Simulation summary

With a collision-limit estimate on ωB97M(2)//PBE0-D3(BJ), we obtain for the gas-phase reaction VF4 → VF3 + F (remark: not checked against measurements) a log10 of an upper bound on the high-pressure rate constant in s⁻¹ at 200 °C of -32.9, a log10 of an upper bound on the high-pressure rate constant in s⁻¹ at 300 °C of -24.1 and a log10 of an upper bound on the high-pressure rate constant in s⁻¹ at 400 °C of -18.0.
Calculations on the gas-phase reaction Ni(CO)3(CNMe) → Ni(CO)3 + CNMe (CNMe: methyl isocyanide) with a collision-limit estimate on r²SCAN-D4//PBE0-D3(BJ) (remark: not checked against measurements) yield a log10 of an upper bound on the high-pressure rate constant in s⁻¹ at 200 °C of 0.9, a log10 of an upper bound on the high-pressure rate constant in s⁻¹ at 300 °C of 3.8 and a log10 of an upper bound on the high-pressure rate constant in s⁻¹ at 400 °C of 5.8.
Calculations on the gas-phase reaction B(iPr)3 → B(iPr)2 + iPr with a collision-limit estimate on CCSD(T)//PBE0-D3(BJ) (remark: not checked against measurements) yield a log10 of an upper bound on the high-pressure rate constant in s⁻¹ at 200 °C of -23.1, a log10 of an upper bound on the high-pressure rate constant in s⁻¹ at 300 °C of -15.4 and a log10 of an upper bound on the high-pressure rate constant in s⁻¹ at 400 °C of -9.9.
Calculations on the gas-phase reaction AlMe2(hfac) → AlMe2 + hfac (hfac: hexafluoroacetylacetonato) with a collision-limit estimate on CCSD(T)//PBE0-D3(BJ) (remark: not checked against measurements) yield a log10 of an upper bound on the high-pressure rate constant in s⁻¹ at 200 °C of -43.1, a log10 of an upper bound on the high-pressure rate constant in s⁻¹ at 300 °C of -31.9 and a log10 of an upper bound on the high-pressure rate constant in s⁻¹ at 400 °C of -24.1.
With a collision-limit estimate on ωB97M(2)//PBE0-D3(BJ), we obtain for the gas-phase reaction SiCl3Br → SiCl2Br + Cl (remark: not checked against measurements) a log10 of an upper bound on the high-pressure rate constant in s⁻¹ at 200 °C of -32.2, a log10 of an upper bound on the high-pressure rate constant in s⁻¹ at 300 °C of -23.5 and a log10 of an upper bound on the high-pressure rate constant in s⁻¹ at 400 °C of -17.4.
With a collision-limit estimate on ωB97M(2)//PBE0-D3(BJ), we obtain for the gas-phase reaction Ru(acac)2(cod) → Ru(acac)(cod) + acac (acac: acetylacetonato, cod: 1,5-cyclooctadiene) (remark: not checked against measurements) a log10 of an upper bound on the high-pressure rate constant in s⁻¹ at 200 °C of -12.5, a log10 of an upper bound on the high-pressure rate constant in s⁻¹ at 300 °C of -6.4 and a log10 of an upper bound on the high-pressure rate constant in s⁻¹ at 400 °C of -2.2.
With a collision-limit estimate on r²SCAN-D4//PBE0-D3(BJ), we obtain for the gas-phase reaction Ni(CO)3(thf) → Ni(CO)3 + THF (thf: tetrahydrofuran) (remark: not checked against measurements) a log10 of an upper bound on the high-pressure rate constant in s⁻¹ at 200 °C of 11.9 and a log10 of an upper bound on the high-pressure rate constant in s⁻¹ at 300 °C of 13.0.
Calculations on the gas-phase reaction Si(nBu)(NMe2)3 → Si(NMe2)3 + nBu with a collision-limit estimate on PBE0-D3(BJ) (remark: not checked against measurements) yield a log10 of an upper bound on the high-pressure rate constant in s⁻¹ at 200 °C of -17.6, a log10 of an upper bound on the high-pressure rate constant in s⁻¹ at 300 °C of -10.8 and a log10 of an upper bound on the high-pressure rate constant in s⁻¹ at 400 °C of -6.0.
Calculations on the gas-phase reaction ZnMe(CF3) → Zn(CF3) + Me with a collision-limit estimate on CCSD(T)//PBE0-D3(BJ) (remark: not checked against measurements) yield a log10 of an upper bound on the high-pressure rate constant in s⁻¹ at 200 °C of -17.7, a log10 of an upper bound on the high-pressure rate constant in s⁻¹ at 300 °C of -11.5 and a log10 of an upper bound on the high-pressure rate constant in s⁻¹ at 400 °C of -7.1.
With a collision-limit estimate on ωB97M-V//PBE0-D3(BJ), we obtain for the gas-phase reaction In(SiCl3)Cl2 → InCl2 + SiCl3 (remark: not checked against measurements) a log10 of an upper bound on the high-pressure rate constant in s⁻¹ at 200 °C of -8.8, a log10 of an upper bound on the high-pressure rate constant in s⁻¹ at 300 °C of -3.9 and a log10 of an upper bound on the high-pressure rate constant in s⁻¹ at 400 °C of -0.5.
Calculations on the gas-phase reaction ScCl2(NH2) → ScCl2 + NH2 with a collision-limit estimate on r²SCAN-D4//PBE0-D3(BJ) (remark: not checked against measurements) yield a log10 of an upper bound on the high-pressure rate constant in s⁻¹ at 200 °C of -27.7, a log10 of an upper bound on the high-pressure rate constant in s⁻¹ at 300 °C of -19.7 and a log10 of an upper bound on the high-pressure rate constant in s⁻¹ at 400 °C of -14.2.
Calculations on the gas-phase reaction GaHCl2 → GaCl2 + H with a collision-limit estimate on ωB97M-V//PBE0-D3(BJ) (remark: not checked against measurements) yield a log10 of an upper bound on the high-pressure rate constant in s⁻¹ at 200 °C of -19.1, a log10 of an upper bound on the high-pressure rate constant in s⁻¹ at 300 °C of -12.8 and a log10 of an upper bound on the high-pressure rate constant in s⁻¹ at 400 °C of -8.5.
With a collision-limit estimate on PBE0-D3(BJ), we obtain for the gas-phase reaction AsCl2(NEt2) → AsCl2 + NEt2 (remark: not checked against measurements) a log10 of an upper bound on the high-pressure rate constant in s⁻¹ at 200 °C of -6.4, a log10 of an upper bound on the high-pressure rate constant in s⁻¹ at 300 °C of -1.8 and a log10 of an upper bound on the high-pressure rate constant in s⁻¹ at 400 °C of 1.4.
With a collision-limit estimate on PBE0-D3(BJ), we obtain for the gas-phase reaction Si(NMe2)3(Me-amd) → Si(NMe2)3 + Me-amd (Me-amd: N,N'-dimethylacetamidinato) (remark: not checked against measurements) a log10 of an upper bound on the high-pressure rate constant in s⁻¹ at 200 °C of -21.1, a log10 of an upper bound on the high-pressure rate constant in s⁻¹ at 300 °C of -13.7 and a log10 of an upper bound on the high-pressure rate constant in s⁻¹ at 400 °C of -8.5.
With a collision-limit estimate on r²SCAN-D4//PBE0-D3(BJ), we obtain for the gas-phase reaction BCl2(OMe) → BCl(OMe) + Cl (remark: not checked against measurements) a log10 of an upper bound on the high-pressure rate constant in s⁻¹ at 200 °C of -36.8, a log10 of an upper bound on the high-pressure rate constant in s⁻¹ at 300 °C of -27.4 and a log10 of an upper bound on the high-pressure rate constant in s⁻¹ at 400 °C of -20.8.
With a collision-limit estimate on r²SCAN-D4//PBE0-D3(BJ), we obtain for the gas-phase reaction GeCl2(thf) → GeCl2 + THF (thf: tetrahydrofuran) (remark: not checked against measurements) a log10 of an upper bound on the high-pressure rate constant in s⁻¹ at 200 °C of 9.9, a log10 of an upper bound on the high-pressure rate constant in s⁻¹ at 300 °C of 11.4 and a log10 of an upper bound on the high-pressure rate constant in s⁻¹ at 400 °C of 12.4.
Calculations on the gas-phase reaction AsH2(OtBu) → AsH2 + OtBu with a collision-limit estimate on ωB97M-V//PBE0-D3(BJ) (remark: not checked against measurements) yield a log10 of an upper bound on the high-pressure rate constant in s⁻¹ at 200 °C of -11.3, a log10 of an upper bound on the high-pressure rate constant in s⁻¹ at 300 °C of -6.1 and a log10 of an upper bound on the high-pressure rate constant in s⁻¹ at 400 °C of -2.4.
With a collision-limit estimate on PBE0-D3(BJ), we obtain for the gas-phase reaction AlMe2(CH2Ph) → AlMe2 + CH2Ph (remark: not checked against measurements) a log10 of an upper bound on the high-pressure rate constant in s⁻¹ at 200 °C of -12.0, a log10 of an upper bound on the high-pressure rate constant in s⁻¹ at 300 °C of -6.5 and a log10 of an upper bound on the high-pressure rate constant in s⁻¹ at 400 °C of -2.7.
Calculations on the gas-phase reaction Pb(OH) → Pb + OH with a collision-limit estimate on ωB97M-V//PBE0-D3(BJ) (remark: not checked against measurements; spin-orbit coupling is treated only roughly) yield a log10 of an upper bound on the high-pressure rate constant in s⁻¹ at 200 °C of -14.7, a log10 of an upper bound on the high-pressure rate constant in s⁻¹ at 300 °C of -9.6 and a log10 of an upper bound on the high-pressure rate constant in s⁻¹ at 400 °C of -6.0.
With a collision-limit estimate on ωB97M-V//PBE0-D3(BJ), we obtain for the gas-phase reaction SiF3Br → SiF3 + Br (remark: not checked against measurements) a log10 of an upper bound on the high-pressure rate constant in s⁻¹ at 200 °C of -28.5, a log10 of an upper bound on the high-pressure rate constant in s⁻¹ at 300 °C of -20.6 and a log10 of an upper bound on the high-pressure rate constant in s⁻¹ at 400 °C of -15.0.
With a collision-limit estimate on ωB97M-V//PBE0-D3(BJ), we obtain for the gas-phase reaction NiCl2(C2H4) → NiCl2 + C2H4 (remark: not checked against measurements) a log10 of an upper bound on the high-pressure rate constant in s⁻¹ at 200 °C of 10.1, a log10 of an upper bound on the high-pressure rate constant in s⁻¹ at 300 °C of 11.1 and a log10 of an upper bound on the high-pressure rate constant in s⁻¹ at 400 °C of 11.9.
With a collision-limit estimate on ωB97M-V//PBE0-D3(BJ), we obtain for the gas-phase reaction AuMe3(thf) → AuMe3 + THF (thf: tetrahydrofuran) (remark: not checked against measurements) a log10 of an upper bound on the high-pressure rate constant in s⁻¹ at 200 °C of 9.7, a log10 of an upper bound on the high-pressure rate constant in s⁻¹ at 300 °C of 11.2 and a log10 of an upper bound on the high-pressure rate constant in s⁻¹ at 400 °C of 12.3.
With a collision-limit estimate on ωB97M(2)//PBE0-D3(BJ), we obtain for the gas-phase reaction SnCl4(OH2) → SnCl4 + H2O (remark: not checked against measurements; at the collision or kT/h limit) a log10 of an upper bound on the high-pressure rate constant in s⁻¹ at 200 °C of 13.0.
With a collision-limit estimate on r²SCAN-D4//PBE0-D3(BJ), we obtain for the gas-phase reaction HfI3 → HfI2 + I (remark: not checked against measurements) a log10 of an upper bound on the high-pressure rate constant in s⁻¹ at 200 °C of -25.0, a log10 of an upper bound on the high-pressure rate constant in s⁻¹ at 300 °C of -17.9 and a log10 of an upper bound on the high-pressure rate constant in s⁻¹ at 400 °C of -12.9.